Computed values

antipolar orthorhombic (Pbca) ZrO2 with Mg on 6.25% of the cation sites and compensating vacancies on 3.12% of the O sites, clamped to the polar phase's (001) plane at -2% biaxial strain, in its own lowest orientation, one quasi-random Zr30Mg2O62 cell by r²SCAN (remark: not checked against measurements) -> E − E(monoclinic film) 6.3 meV per formula unit